{"compound": "Sr5Ca (010) surface", "space_group": "Pmmn", "system": "18.7 Å film", "method": "HSE06 hybrid DFT", "calculated band gap [eV]": 0.00}